1. N2O* → N2* + O* step on an Rh(111) slab with 2.5 Me-amd per nm² already adsorbed, 1.57 nm² cell, Me-amd: N,N'-dimethylacetamidinate: rev-vdW-DF2 (remark: this method missed its lab check on clean surfaces' barriers) energy barrier for the surface reaction from the adsorbed initial state 0.04 eV, reverse barrier height, Eb,rev, from products at infinite separation on the surface 2.39 eV, ETS − E(gas-phase reactant) -0.85 eV
2. H2O* dissociation to OH* + H* on Cl/Mo(321) with 7.2 Cl atoms/nm², 1.11 nm² surface supercell: r²SCAN+rVV10//rev-vdW-DF2 (remark: the same calculation in rev-vdW-DF2 missed its lab check on clean surfaces' barriers) energy barrier for the surface reaction from the adsorbed initial state 0.34 eV, reverse barrier height, Eb,rev, from products at infinite separation on the surface 1.77 eV, change in apparent activation energy relative to the clean surface, both measured from the gas phase 0.06 eV
3. reaction Ru(C6H6)(chd)* → Ru(cyclo[CH2CHCHCHCHCH])(C6H6)* + H* on Al-terminated RuAl(100) precovered with 14.9 Al per nm², 1.61 nm² cell, chd: 1,3-cyclohexadiene: rev-vdW-DF2 (remark: this method missed its lab check on clean surfaces' barriers; the barrier may be too high, as the path starts above the reactants' lowest state; the layer is metastable; the barrier may be too low, as DFT didn't follow the whole path) energy barrier for the surface reaction from the adsorbed initial state 0.81 eV, ETS − E(gas-phase reactant) -0.01 eV, change in apparent activation energy relative to the clean surface, both measured from the gas phase -0.14 eV
4. the reaction N2H4* → NH2NH* + H* on Ru(0001) precovered with 1.3 cod per nm², 1.59 nm² cell, cod: 1,5-cyclooctadiene: optB88-vdW//rev-vdW-DF2 (remark: the same calculation in rev-vdW-DF2 missed its lab check on clean surfaces' barriers) energy barrier for the surface reaction from the adsorbed initial state 0.84 eV, reverse barrier height, Eb,rev, from products at infinite separation on the surface 1.67 eV